Calculated properties

Calculations on Nb3Te4 in P63/m (at 600 K) with r2SCAN+rVV10 yield a percentage ratio of third-order to harmonic forces under classical thermal sampling of 23, a percentage contribution of four-phonon processes to the scattering of heat-carrying phonons of 5 and a wave-like tunneling share of κL in percent of 9.
With r2SCAN+rVV10, we obtain for chalcopyrite-type zinc tin antimonide a thermal expansion coefficient along the a axis at 300 K of 7.0 ×10⁻⁶ K⁻¹, a b-axis CTE at 300 K of 7.0 ×10⁻⁶ K⁻¹ and a coefficient of thermal expansion (CTE) in the c direction at 300 K of 6.4 ×10⁻⁶ K⁻¹.
Calculations on rhombohedral MgSb2Te4 in R-3m with r2SCAN+rVV10 yield an rms displacement of Mg along c at 298 K of 0.132 Å, a square root of the mean-square displacement (MSD) of Mg along an axis normal to c at 298 K of 0.119 Å, an rms displacement of Sb along c at 298 K of 0.133 Å, a square root of the mean-square displacement (MSD) of Sb along an axis normal to c at 298 K of 0.112 Å, an rms displacement of Te along c at 298 K of 0.119 Å and a square root of the mean-square displacement (MSD) of Te along an axis normal to c at 298 K of 0.103 Å.
Calculations on orthorhombic CuCo3Sn2S8 in Imm2 with r2SCAN meta-GGA yield a square root of the a-axis mean-square displacement of Cu at 298 K of 0.099 Å, an rms displacement of Cu along the b axis at 298 K of 0.111 Å, an rms displacement of Cu along c at 298 K of 0.102 Å, a square root of the a-axis mean-square displacement of Co at 298 K of 0.076 Å, an rms displacement of Co along the b axis at 298 K of 0.075 Å and an rms displacement of Co along c at 298 K of 0.074 Å.
With r2SCAN+rVV10, we obtain for CuCdCl4·4H2O in P-1 an average frequency weighted by the Cu partial VDOS of 170 cm^-1, an average frequency weighted by the Cd partial VDOS of 99 cm^-1, an average frequency weighted by the O partial VDOS of 421 cm^-1, an average frequency weighted by the H partial VDOS of 1667 cm^-1 and an average frequency weighted by the Cl partial VDOS of 161 cm^-1.
With HSE06 hybrid DFT, we obtain for triclinic C4H9NaO7 in P-1 an ion-clamped dielectric constant of 2.27, a refractive index (RI) of 1.51, a birefringence δ of 0.222, a reflectance in the transparent region below the gap of 0.041 and an electronic polarizability αe of 13.5 Å³ per formula unit.
With r2SCAN+U and HSE06, we obtain for MnInO3 in P63cm a square of the largest thickness-shear coupling factor k of 0.7 %, a maximum effective transverse piezoelectric coefficient e31,f of 0.37 C m⁻² and a maximum energy harvesting figure of merit of 0.92 GPa.
With HSE06+SOC, we obtain for orthorhombic Ag5VS4F2 in Amm2 a Seebeck coefficient at zero doping and T = 600 K of 4 uV/K and a Seebeck coefficient at zero doping and T = 900 K of -19 uV/K.
Calculations on orthorhombic Sr2PdF6 in Cmce with r2SCAN meta-GGA yield a ΔHf of -3.30 eV per atom.
Calculations on monoclinic Ag2Al2TeS3 in C2 with r2SCAN meta-GGA yield a constant-volume specific heat capacity at 298 K of 0.363 J/g·K.
With r2SCAN meta-GGA, we obtain for BaAl2Sb2O7 in R32 a conduction-band Fröhlich electron–phonon coupling constant of 4.03, a stabilisation energy of the electron polaron of 174 meV, a Fröhlich α (holes) of 5.20, a hole polaron binding energy of 233 meV and a mean energy of the longitudinal polar phonons of 41 meV.
Calculations on monoclinic magnesium nickel hydride (Mg2NiH4) in C2/c with r2SCAN meta-GGA yield a vibrational frequency with the highest IR intensity of 1721 cm^-1, an integrated molar absorption coefficient of the strongest IR band of 901 km/mol, a summed IR intensity ΣI_IR of 4446 km/mol and a maximum polar-mode LO frequency ωLO of 1813 cm^-1.